First-principles data

We ran MACE-MPA-0 (machine-learned potential) on Zr3Ti3NbN7 (zirconium titanium niobium nitride) (space group R3m) and found that its formation energy from the elements is -1.62 eV/atom.
When a neutral vacant selenium site (next to 3 Ba, 1 Ca and 2 Sr) in Ba2SrCaSe4 (barium strontium calcium selenide) (space group P2/m) (supercell of 32 atoms) is calculated with r2SCAN (remark: doubtful), the net spin magnetization integrated over the cell is 0.500 Bohr magnetons and the maximum local spin moment is 0.019 Bohr magnetons.
We ran r2SCAN on the (010) face of Ti2Se3 (titanium selenide) (space group P21/m) (t_film = 5.3 Å) and found that its IP is 4.94 eV.
When Zr substituting for Ti in TiNi2ZnAl4 (space group I4/mmm) (1 in 4) is calculated with HSE06, the energy of substitution is -0.32 eV.
We ran HSE12s on potassium incorporated on the barium sublattice in Ba2OsHO6 (space group Cm) (1 of 10 replaced) (remark: not the ground state; doubtful) and found that its calculated widest gap in the density of states around EF is 1.329 eV.
We ran HSE06 on the (10-10) face of La3IrNi2Zn3 intermetallic (space group P-62m) (t_film = 18.5 Å) and found that its work function is 2.60 eV.
When SrMgAu2Ge2 (strontium magnesium gold germanide) (space group P-3m1) is calculated with PET-MAD-S 1.6 (machine-learned potential) (remark: without LO-TO splitting), the highest optical phonon frequency at Γ is 211 1/cm.
When BaPtAuBiSb (space group P21/m) is calculated with PET-OMat-S (machine-learned potential), the formation energy from the elements is -0.67 eV/atom.